DFT results

Within PET-OMAD-S (machine-learned potential), NbTiGe2 (space group Cmmm, no. 65) (remark: without LO-TO splitting) is found to have a highest optical phonon frequency at Γ of 295 cm-1.